Simulation summary

Q: What does r²SCAN+rVV10 give for the reaction O-H* + SiMe3(NMe2) → O-SiMe2(NMe2)* + CH4 (first ligand exchange) on α-cristobalite SiO2(101) with 4.9 single silanols per nm² (1.63 nm² cell) (remark: not checked against measurements)?
A: The ΔE_ads before reaction (negative if bound) is -0.98 eV, the energy of the separated products relative to the separated reactants is -1.87 eV, the overall reaction energy at the best site found, separated reactants to separated products is -2.06 eV, the reaction energy ΔE, separated reactants → adsorbed products (before desorption) is -1.97 eV and the desorption energy of the gas-phase product is 0.10 eV.

Q: What does ωB97X-D3(BJ) give for gaseous HCNH⁻ (singlet, anion of: iminomethyl radical)?
A: The CH group charge (Hirshfeld) is -0.57 e and the NH group charge (Hirshfeld) is -0.43 e.